First-principles data

PET-OMAD-S (machine-learned potential) gives the orthorhombic AuLa2 (001) surface [Pnma] (14.1 Å film) a specific surface energy of 0.77 J/m2.
MACE-MPA-0 (machine-learned potential) predicts that monoclinic Cr21VNb2 [C2/m] has a volume per atom of 12.5 Å³ per atom.
r2SCAN+SOC gives the orthorhombic Sn3Pd2RhYLa2 (010) surface [Amm2] (13.1 Å film) a near-Fermi-level density of states (DOS, window half-width ≈ 0.2 eV) of 0.491 states/eV per atom.
HISS gives the (110) surface of Y2ZnAl [Fm-3m] (5.0 Å film) a vacuum work function of 3.49 eV.
optB86b-vdW predicts that a neutral vacancy on the Co sublattice in orthorhombic CoHfAs [Pnma] (24-atom cell) has a near-Fermi-level density of states (DOS, window half-width ≈ 0.4 eV) of 0.492 states/eV per atom.
rev-vdW-DF2 predicts that SnInSbTe4 [R3m] has a volume per atom of 31.8 Å³ per atom.
r2SCAN meta-GGA predicts that the monoclinic Bi2MgO4 (010) surface [C2/m] (6.7 Å film) has a VBM depth below vacuum of 5.55 eV.
PBEsol+D3 predicts that In substituting for Hg (site 2 of 2) in MgHg2Zn3Te6 [P3m1] (1 in 8) (remark: doubtful: it includes the strain energy of another functional's geometry) has a substitutional energy of 0.24 eV.